Calculated properties

crystal	space group	method	remark	result
Al₇Te₁₀	R32	r²SCAN+rVV10 and r²SCAN	signs depend on the cell's orientation	piezoelectric coefficient d11 1.5 pC/N; piezoelectric coefficient d14 -1.2 pC/N
AgMnInTe₃	Cm	r²SCAN+rVV10 and PBEsol+U	signs depend on the cell's orientation	piezoelectric coefficient d11 -2.1 pC/N; piezoelectric coefficient d12 1.0 pC/N; piezoelectric coefficient d13 0.5 pC/N; piezoelectric coefficient d15 4.3 pC/N; piezoelectric coefficient d24 -1.3 pC/N; piezoelectric coefficient d26 0.1 pC/N
ZnIn₂TeS₃	P1	r²SCAN+rVV10 and r²SCAN	signs depend on the cell's orientation	piezoelectric coefficient d31 -3.0 pC/N; piezoelectric coefficient d32 1.8 pC/N; piezoelectric coefficient d33 0.7 pC/N; piezoelectric coefficient d34 -1.9 pC/N; piezoelectric coefficient d35 -3.3 pC/N; piezoelectric coefficient d36 8.8 pC/N
TiV₂O₆	Cm	r²SCAN+U and HSE06	signs depend on the cell's orientation	piezoelectric coefficient d11 3.6 pC/N; piezoelectric coefficient d12 -7.2 pC/N; piezoelectric coefficient d13 4.1 pC/N; piezoelectric coefficient d15 -9.8 pC/N; piezoelectric coefficient d24 2.6 pC/N; piezoelectric coefficient d26 -4.5 pC/N
BaMnMoO₆	P312	r²SCAN+U and HSE06	signs depend on the cell's orientation	piezoelectric coefficient d14 8.4 pC/N; piezoelectric coefficient d22 -2.2 pC/N
Li₄Zn(NH₂)₆	C222₁	DFT-r2SCAN	signs depend on the cell's orientation	piezoelectric coefficient d14 -1.2 pC/N; piezoelectric coefficient d25 2.1 pC/N; piezoelectric coefficient d36 -0.2 pC/N
HfNb(PO₄)₃	R3c	DFT-r2SCAN	signs depend on the cell's orientation	piezoelectric coefficient d15 -0.1 pC/N; piezoelectric coefficient d22 0.6 pC/N; piezoelectric coefficient d31 0.9 pC/N; piezoelectric coefficient d33 -2.6 pC/N
MgHgS2	P-4m2	DFT-r2SCAN	signs depend on the cell's orientation	piezoelectric coefficient d15 -19.4 pC/N; piezoelectric coefficient d31 -7.7 pC/N